| Formula | Case | Method | Remark | Energy of the molecule beside the bond before it reacts (relative to the free gas and the empty glass) [eV] |
|---|---|---|---|---|
| amorphous silicon oxyfluoride (SiOF) whose F atomic fraction is 7% (represented by Si36F8O68) | reaction Si-O + HBr → Si-Br + H-O of one molecule with one Si-O bond, one Si–O–Si linkage of 133° picked for low TS energy, reacting bond 1.62 Å, with 1 F and 3 O on the attacked Si and 2 Si on the leaving O | rev-vdW-DF2 on r2SCAN+rVV10 geometries | not checked against measurements; the glass is a bond-switching model | -0.34 |
| GeO2 in the amorphous state | reaction Ge-O + HCl → Ge-Cl + H-O of one molecule with one Ge-O bond, for cleavage of one 1.75 Å bond selected for a low transition-state energy, where the attacked Ge has 4 O neighbors and the departing O has 2 Ge neighbors, with an Ge–O–Ge angle of 119° | r2SCAN+rVV10 | not checked against measurements; a learned potential made the glass | -0.48 |
| TiO2 in the amorphous state | reaction Ti-O + CH3OH → Ti-OCH3 + H-O of one molecule with one Ti-O bond, for cleavage of one 1.84 Å bond selected for a low transition-state energy, where the attacked Ti has 6 O neighbors and the departing O has 2 Ti neighbors, with an Ti–O–Ti angle of 101° | rev-vdW-DF2 on r2SCAN+rVV10 geometries | not checked against measurements; a learned potential made the glass; other bonds change too; the search is unsure in glasses with a metal; includes a lasting rearrangement of the glass | 0.16 |
| InGaZnO4 in the amorphous state | reaction In-O + NH3 → In-NH2 + H-O of one molecule with one In-O bond, a single bond of length 2.12 Å selected for low TS energy, target In bound to 6 O, departing O bound to 1 Zn plus 2 In at 116° and 138° from the bond | PBE0-D3(BJ) on r2SCAN+rVV10 geometries | not checked against measurements; a learned potential made the glass; other bonds change too; the search is unsure in glasses with a metal | 0.27 |
| amorphous SiC:H with a hydrogen content of 42 at.% (simulation cell Si40C44H60) | reaction Si-Si + H2S → Si-SH + H-Si of one molecule with one Si-Si bond, at a representative 2.31 Å Si–Si bond, attacked Si coordinated by 1 H, 2 C and 1 Si, leaving Si by 2 C and 2 Si at 103°, 113° and 114° to the bond | rev-vdW-DF2 on r2SCAN+rVV10 geometries | not checked against measurements; the glass is a bond-switching model | 0.36 |
| hydrogenated amorphous carbon (a-C:H) with 36% H (modelled as C96H54) | reaction C=C + HBr → C(Br)-CH of one molecule with one C=C bond, at one 1.34 Å bond picked as typical, with the attacked C bonded to 1 H and 2 C, and the double bond's other C to 3 C at angles of 114° and 123° to the bond | rev-vdW-DF2 on r2SCAN+rVV10 geometries | not checked against measurements; the glass is a bond-switching model; other bonds change too; the molecule is no longer intact at the start | 0.15 |
| methyl-terminated OSG (SiCOH) with Me/Si ≈ 0.33 (Si30C10O55H30 cell) | reaction Si-O + CH3OH → Si-OCH3 + H-O of one molecule with one Si-O bond, scission of a representative 1.62 Å bond, with 4 O around the attacked silicon and 2 Si subtending 136° at the leaving oxygen | rev-vdW-DF2 on r2SCAN+rVV10 geometries | not checked against measurements; the glass is a bond-switching model | 0.07 |
| GeSe in the amorphous state | reaction Ge-Se + H2 → Ge-H + H-Se of one molecule with one Ge-Se bond, scission of a representative 2.52 Å bond, with 3 Se around the attacked germanium and 2 Ge subtending 109° at the leaving selenium | PBE0-D3(BJ) on r2SCAN+rVV10 geometries | not checked against measurements; a learned potential made the glass; includes a lasting rearrangement of the glass | 0.14 |
| amorphous Nb2O5 | reaction Nb-O + NH3 → Nb-NH2 + H-O of one molecule with one Nb-O bond, at one 2.05 Å bond picked as typical, with the attacked Nb bonded to 7 O, and the leaving O to 2 Nb at an angle of 110° to the bond | r2SCAN on r2SCAN+rVV10 geometries | not checked against measurements; a learned potential made the glass; other bonds change too; the search is unsure in glasses with a metal | -0.39 |
| La2Hf2O7 in the amorphous state | reaction La-O + NH3 → La-NH2 + H-O of one molecule with one La-O bond, single typical site, bond length 2.55 Å, first shell of target La: 8 O, of leaving O: 1 Hf and 3 La, angles to the bond at O: 101°, 111°, 115° | r2SCAN+rVV10 | not checked against measurements; a learned potential made the glass; other bonds change too; the search is unsure in glasses with a metal; includes a lasting rearrangement of the glass | 1.52 |
| SiO2 (amorphous, densified) | reaction Si-O + H2 → Si-H + H-O of one molecule with one Si-O bond, scission of a representative 1.63 Å bond, with 4 O around the attacked silicon and 2 Si subtending 131° at the leaving oxygen | r2SCAN+rVV10 | not checked against measurements; the glass is a bond-switching model | -0.03 |
| amorphous SiO2 with one OH group per six Si atoms (Si36O75H6 model) | reaction Si-OH + H2S → Si-SH + H2O of one molecule with one Si-OH bond, at a representative 1.61 Å Si–O bond, with the attacked Si coordinated by 4 O, and the leaving O by 1 H and 1 Si at 120° to that bond | rev-vdW-DF2 on r2SCAN+rVV10 geometries | not checked against measurements; the glass is a bond-switching model | -0.43 |
| ZnSnO3 in the amorphous state | reaction Sn-O + H2 → Sn-H + H-O of one molecule with one Sn-O bond, one bond selected for low product energy, r = 1.96 Å, CN(attacked Sn) = 5 O, CN(leaving O) = 1 Sn + 2 Zn, angles to the bond at the leaving atom 110° and 112° | rev-vdW-DF2 on r2SCAN+rVV10 geometries | not checked against measurements; a learned potential made the glass; the search is unsure in glasses with a metal | 0.69 |
| porous organosilicate glass (SiCOH) with a CH3:Si ratio of 2:3 (Si27C18O45H54 model) | reaction Si-CH3 + CH3OH → Si-OCH3 + CH4 of one molecule with one Si-CH3 bond, one site picked for a low-lying product, d(Si–C) = 1.85 Å, attacked Si bound to 3 O + 1 C, leaving C to 3 H + 1 Si, ∠Si–C–X = 111°, 111°, 112° | r2SCAN on r2SCAN+rVV10 geometries | not checked against measurements; the glass is a bond-switching model | -0.24 |
| As2Se3 in the amorphous state | reaction Se-Se + H2O → Se-OH + H-Se of one molecule with one Se-Se bond, at one 2.36 Å bond picked for a low product, with the attacked Se bonded to 1 Se and 1 As, and the leaving Se to 1 Se and 1 As at an angle of 108° to the bond | rev-vdW-DF2 on r2SCAN+rVV10 geometries | not checked against measurements; a learned potential made the glass | -0.48 |
| Y2O3 in the amorphous state | reaction Y-O + H2 → Y-H + H-O of one molecule with one Y-O bond, one bond chosen for a low-lying TS, d(Y–O) = 2.32 Å, ∠Y–O–Y = 96° and 131° from this bond, 6 O on the attacked Y, 3 Y on the leaving O | r2SCAN+rVV10 | not checked against measurements; a learned potential made the glass; other bonds change too; the search is unsure in glasses with a metal | 0.16 |